With r²SCAN molecular dynamics, we obtain for the recoil ejection of HfCl from the surface of amorphous HfO2 (6.7 OH per nm²) after substitution of Cl for OH at 1.7 per nm² (HfCl (bridging ligands included) given a 13.71 eV kick normal to and out of the surface, 6 Hf-O and 1 Cl-Hf bonds to the surface, Hf lying 3.57 Å below the top atom, 1.19 nm² lateral cell, 0 K, one MD run, desorbing fragment = kicked atoms with retained ligands, minus any fragments that broke loose) (remark: may be off, as the trajectory didn't conserve energy well; a learned potential made the glass) a height gained by the departing fragment at t = 14.8 fs of 0.50 Å, a height gained by the departing fragment at t = 32.8 fs of 1.03 Å, a height gained by the departing fragment at t = 53.8 fs of 1.51 Å, a height gained by the departing fragment at t = 80.8 fs of 2.01 Å, a height gained by the departing fragment at t = 112.3 fs of 2.52 Å and a height gained by the departing fragment at t = 148.3 fs of 3.02 Å.
Calculations on the recoil ejection of Zr from the surface of hydroxylated monoclinic ZrO2(-111), with 4.5 bridging OH per nm² (kick along the outward normal to the Zr atom, which has 6 Zr-O bonds to the surface and lies 2.05 Å below the highest atom, 1.33 nm² cell at 0 K, one trajectory after a recoil of 23.0 eV, the departing fragment being the kicked atoms with any ligands that hung on them, less any that have broken away) with r²SCAN molecular dynamics (remark: may be off, as the trajectory didn't conserve energy well) yield a height gained by the departing fragment at t = 90.88 fs of 3.50 Å, a height gained by the departing fragment at t = 131.77 fs of 4.01 Å, a height gained by the departing fragment at t = 166.27 fs of 4.52 Å and a height gained by the departing fragment at t = 192.8 fs of 5.00 Å.